According to r²SCAN+rVV10 on rescaled rev-vdW-DF2 geometries, Hf-doped Cu(110) (one substitutional dopant, site 3.7 Å below the surface) (remark: the same calculation in rev-vdW-DF2 missed its lab check on pure metals) has a substitution energy (Hf taken from solid Hf, Cu returned to solid Cu) of 0.46 eV.

According to BEEF-vdW on rescaled rev-vdW-DF2 geometries, a single Al-for-Co substitution 4.3 Å under the mixed Co–Si termination of CoSi(100) (remark: the same calculation in rev-vdW-DF2 missed its lab check on pure metals; the clean slab may be magnetic) has a substitution energy (Al taken from solid Al, Co returned to ferromagnetic solid Co) of 1.60 eV.